First-principles data

PBE+U gives a two-dimensional crystal of chromium sulfide bromide (CrSBr) a magnetic moment per atom of 1.0 Bohr magnetons per atom.
DFT-PBE predicts that CoCu [#221] has a magnetic moment per atom of 0.7 Bohr magnetons per atom.
DFT-r2SCAN predicts that CrSeO5 [#85] has a magnetic moment per atom of 0.3 Bohr magnetons per atom.
DFT-PBEsol gives a two-dimensional crystal of FeNiBr4 (remark: doubtful) a magnetic moment per atom of 1.0 Bohr magnetons per atom.
DFT-r2SCAN predicts that Ba2TiRuO6 [#38] (+1.5% equibiaxial strain in (001)) (remark: doubtful) has a magnetic moment per atom of 0.2 Bohr magnetons per atom.
revPBE predicts that CaV4O8 [R-3m] has a magnetic moment per atom of 0.4 Bohr magnetons per atom.
vdW-DF2 gives RuCoNi [P21/m] a magnetic moment per atom of 0.5 Bohr magnetons per atom.
DFT-PBE gives Fe14CoNi [Cmmm] (+2% biaxial strain in the (001) plane, other dimensions held) a magnetic moment per atom of 2.3 Bohr magnetons per atom.